{"formula": "a-In-Ga-O (cation ratio In:Ga = 2:1)", "case": "O atom (bonded to 2 In and 1 Ga; 2.53 Å from the defect) at an O vacancy holding one H (charge -1; as H on metal; the missing O was bonded to 2 In and 2 Ga; nearest metals In at 1.9 Å, Ga at 2.1 Å, In at 2.2 Å, Ga at 2.3 Å and Ga at 3.4 Å)", "xc": "r2SCAN", "remark": "such values missed their lab check; a learned potential made the glass; it may ionize in a larger cell; metals trap two of the electrons, and in HSE06 such forms are almost never as stable as charge +1; includes a lasting rearrangement of the glass", "C_Q(¹⁷O) [MHz]": 5.18, "η (EFG)": 0.77}
{"formula": "a-Ga-Zn-O (cation ratio Ga:Zn = 5:1)", "case": "O atom (bonded to 2 Ga and 1 Zn; 3.14 Å from the defect) at an O vacancy (charge 0; the missing O was bonded to 3 Ga; nearest metals Ga at 1.6 Å, Ga at 1.6 Å, Ga at 2.9 Å, Zn at 3.7 Å and Ga at 3.7 Å)", "xc": "LAK on r2SCAN geometries", "remark": "such values missed their lab check; a learned potential made the glass", "C_Q(¹⁷O) [MHz]": 5.44}